When CaAgScSe3 in P21/m is calculated with r2SCAN shifted to the HSE06 gap, the refractive index (589 nm, 11° from c) is 3.07, the refractive index for 589 nm light polarised parallel to the b-axis is 3.11 and the index of refraction at 26° to the a-axis for a wavelength of 589 nm is 3.24.
When Tl$_{2}$BeCl$_{4}$ in P2$_{1}$/m, No. 11 is calculated with r2SCAN+rVV10 shifted to the HSE06 gap, the refractive index for 589 nm light polarised parallel to the b-axis is 2.00, the RI at 589 nm (almost normal to the bc plane) is 2.02 and the refractive index (589 nm, 10° from c) is 2.02.
We ran r2SCAN shifted to the HSE06 gap on Ho$_{3}$CuSnS$_{7}$ in P6$_{3}$, No. 173 and found that its real part of the refractive index at 589 nm with the electric field perpendicular to c is 2.79 and its refractive index at 589 nm for light polarized along c is 2.76.
We ran r2SCAN+rVV10 shifted to the HSE06 gap on Pb$_{3}$O$_{2}$(OH)Cl in Pmc2$_{1}$, No. 26 and found that its index of refraction along a at a wavelength of 589 nm is 2.29, its refractive index for 589 nm light polarised parallel to the b-axis is 2.34 and its refractive index at 589 nm for light polarized along c is 2.33.
When CsBa$_{2}$Ti$_{2}$F$_{11}$ in I$\bar{4}$m2, No. 119 is calculated with r2SCAN+U shifted to the HSE06 gap, the real part of the refractive index at 589 nm with the electric field perpendicular to c is 1.51 and the refractive index at 589 nm for light polarized along c is 1.55.
When C$_{14}$H$_{20}$CoN$_{10}$O$_{8}$ in P$\bar{1}$, No. 2 is calculated with r2SCAN+rVV10 shifted to the HSE06 gap, the index of refraction at 25° to the a-axis for a wavelength of 589 nm is 1.50, the refractive index at 589 nm in a direction 12° from the b axis is 1.72 and the refractive index (589 nm, 21° from c) is 1.82.
We ran r2SCAN shifted to the HSE06 gap on AgAlSnS4 in Imma and found that its index of refraction along a at a wavelength of 589 nm is 2.75, its refractive index for 589 nm light polarised parallel to the b-axis is 2.88 and its refractive index at 589 nm for light polarized along c is 2.83.
When LaBiS$_{3}$ in P2$_{1}$/m, No. 11 is calculated with r2SCAN shifted to the HSE06 gap with spin–orbit coupling, the refractive index (589 nm, 24° from c) is 3.79, the refractive index for 589 nm light polarised parallel to the b-axis is 3.79 and the index of refraction at 36° to the a-axis for a wavelength of 589 nm is 3.93.
When VO2F in Pnma is calculated with r2SCAN+rVV10 shifted to the HSE06 gap, the index of refraction along a at a wavelength of 589 nm is 2.01, the refractive index for 589 nm light polarised parallel to the b-axis is 2.18 and the refractive index at 589 nm for light polarized along c is 2.28.
When Rb$_{4}$BiNp$_{3}$S$_{8}$ in R$\bar{3}$m, No. 166 is calculated with r2SCAN+rVV10 shifted to the HSE06 gap, the real part of the refractive index at 589 nm with the electric field perpendicular to c is 2.50 and the refractive index at 589 nm for light polarized along c is 2.39.
We ran r2SCAN+rVV10 shifted to the HSE06 gap on C$_{12}$H$_{10}$N$_{4}$O$_{6}$ in C2/c, No. 15 and found that its refractive index for 589 nm light polarised parallel to the b-axis is 1.65, its refractive index at 589 nm for light polarized along c is 2.05 and its refractive index at 589 nm normal to the bc plane is 2.18.
When BiInTa$_{2}$O$_{8}$ in P$\bar{1}$, No. 2 is calculated with r2SCAN shifted to the HSE06 gap, the refractive index at 589 nm in a direction 15° from the b axis is 2.25, the refractive index (589 nm, 25° from c) is 2.28 and the RI at 589 nm (almost normal to the bc plane) is 2.33.
We ran r2SCAN+rVV10 shifted to the HSE06 gap on C$_{12}$H$_{14}$N$_{4}$O$_{2}$ in P2$_{1}$/c, No. 14 and found that its refractive index (589 nm, 18° from c) is 1.71, its refractive index for 589 nm light polarised parallel to the b-axis is 1.80 and its index of refraction at 12° to the a-axis for a wavelength of 589 nm is 1.93.
We ran r2SCAN shifted to the HSE06 gap on BaCaSiO$_{4}$ in P2$_{1}$/m, No. 11 and found that its refractive index for 589 nm light polarised parallel to the b-axis is 1.73, its RI at 589 nm (almost normal to the bc plane) is 1.74 and its refractive index (589 nm, 8° from c) is 1.77.
When NiSiF₆·6H₂O in R3̄ is calculated with r2SCAN+U+rVV10 shifted to the HSE06 gap, the real part of the refractive index at 589 nm with the electric field perpendicular to c is 1.43 and the refractive index at 589 nm for light polarized along c is 1.44. Experiment gives NiSiF6·6H2O (R-3) a refractive index of 1.391 (single crystal, at 589 nm, in the basal plane) and a refractive index of 1.4066 (single crystal, at 589 nm, along c).
When (NH$_{4}$)$_{2}$HPO$_{3}$·H$_{2}$O in P2$_{1}$/c, No. 14 is calculated with r2SCAN+rVV10 shifted to the HSE06 gap, the index of refraction along a at a wavelength of 589 nm is 1.49, the refractive index for 589 nm light polarised parallel to the b-axis is 1.50 and the RI (λ = 589 nm, ⊥ ab plane) is 1.51.
We ran r2SCAN+rVV10 shifted to the HSE06 gap on SrYCuTe₃ in Cmcm and found that its index of refraction along a at a wavelength of 589 nm is 3.25, its refractive index for 589 nm light polarised parallel to the b-axis is 3.29 and its refractive index at 589 nm for light polarized along c is 3.30.
We ran r2SCAN+rVV10 shifted to the HSE06 gap on CaCd3Cl8 in R-3m and found that its real part of the refractive index at 589 nm with the electric field perpendicular to c is 1.84 and its refractive index at 589 nm for light polarized along c is 1.80.
When 2H-LiNbSe2 in P63/mmc is calculated with r2SCAN shifted to the HSE06 gap, the real part of the refractive index at 589 nm with the electric field perpendicular to c is 5.45 and the refractive index at 589 nm for light polarized along c is 3.51.
We ran r2SCAN shifted to the HSE06 gap on Na$_{3}$PaS$_{4}$ in Cmmm, No. 65 and found that its index of refraction along a at a wavelength of 589 nm is 2.16, its refractive index for 589 nm light polarised parallel to the b-axis is 2.45 and its refractive index at 589 nm for light polarized along c is 2.38.
We ran r2SCAN+rVV10 shifted to the HSE06 gap on C$_{15}$H$_{17}$IO$_{3}$ in P$\bar{1}$, No. 2 and found that its refractive index at 589 nm in a direction 22° from the b axis is 1.75, its index of refraction at 48° to the a-axis for a wavelength of 589 nm is 1.87 and its refractive index (589 nm, 27° from c) is 1.91.
When TlSm2F7 in Cmmm is calculated with r2SCAN shifted to the HSE06 gap, the index of refraction along a at a wavelength of 589 nm is 1.57, the refractive index for 589 nm light polarised parallel to the b-axis is 1.58 and the refractive index at 589 nm for light polarized along c is 1.57.
We ran r2SCAN shifted to the HSE06 gap on Ba$_{4}$GaIr$_{2}$O$_{10}$ in Cmc2$_{1}$, No. 36 and found that its index of refraction along a at a wavelength of 589 nm is 1.56, its refractive index for 589 nm light polarised parallel to the b-axis is 2.22 and its refractive index at 589 nm for light polarized along c is 1.98.
When CsRhF$_{5}$ in Imma, No. 74 is calculated with r2SCAN shifted to the HSE06 gap, the index of refraction along a at a wavelength of 589 nm is 1.72, the refractive index for 589 nm light polarised parallel to the b-axis is 1.68 and the refractive index at 589 nm for light polarized along c is 1.68.